DFT results

DFT (PBEsol) gives Al2ZnSiO6 in R3 a static k value of 12.3.
DFT (PBEsol) predicts that BaTa2As2O11 in R-3m (+2.4% biaxial strain in the (11-20) plane, other dimensions held) has a softest optical mode frequency at q = 0 (negative if unstable) of -67.49 cm⁻¹, a mean electronic dielectric constant ε∞ of 3.887 and a n∞ (orientational average) of 1.971.
r2SCAN meta-GGA predicts that Zr2CB in P4mm has a volume per atom of 13.9 Å³ per atom.
DFT (PBEsol) predicts that AlZn4 in C2/m has a K0 of 83 GPa.
HSE06 hybrid DFT predicts that LiAl3As2Se2 in P-4m2 has a calculated minimum direct band gap of 2.640 eV.
BEEF-vdW gives Ti2BN in Cmcm a density of states within about 0.2 eV of the Fermi energy of 0.385 states/eV per atom.
DFT-LDA predicts that ordered Cd0.8Zn0.2Se0.2Te0.8 in I-4m2 (-1.5% biaxial strain in the (001) plane) has a volume per atom of 30.8 Å³ per atom.
HSE12s predicts that WHf4 in I4/m has a density of states within about 0.2 eV of the Fermi energy of 0.968 states/eV per atom.
r²SCAN+SOC gives PbThRbCsS4 in P2/m a volume per atom of 31.3 Å³ per atom.
r²SCAN+D3(BJ)-ATM gives AlInSrSe4 in P4/nbm an E_f of -1.34 eV atom⁻¹.
HSE06 hybrid DFT gives SnSrK2Te4 in I-42m a calculated minimum direct band gap of 1.799 eV.
rVV10 predicts that SnWMoS6 in Cm (-1% uniaxial strain along [010]) has a strain energy per atom of 1.053 meV per atom and a uniaxial normal stress (compression negative) of -1.671 GPa.